We ran DFT (PBEsol) on rhombohedral Hf2Cr3Mn in R-3m (+1.2% uniaxial strain along [11-20]) and found that its density of states within about 0.2 eV of the Fermi level is 0.686 states/eV per atom, its energy relative to the unstrained cell is 1.286 meV/atom and its uniaxial stress, positive in tension is 2.481 GPa.

When tetragonal TaAg2Cu3 in P4mm is calculated with SCAN, the density of states within about 0.2 eV of the Fermi level is 0.472 states/eV per atom.

When rhombohedral BaZnCuSi in R3m is calculated with MS-B86bl, the density of states within about 0.2 eV of the Fermi level is 0.601 states/eV per atom and the mean Fermi velocity is 4.197 10⁵ m/s.

When cubic CaYCd2 in Fm-3m is calculated with DFT (r2SCAN), the density of states within about 0.2 eV of the Fermi level is 0.549 states/eV per atom, the mean Fermi velocity is 6.125 10⁵ m/s, the Drude plasma energy (mean over directions) is 4.999 eV and the resistivity times mean free path, ρλ (mean over directions) is 13.37 10⁻¹⁶ Ω m².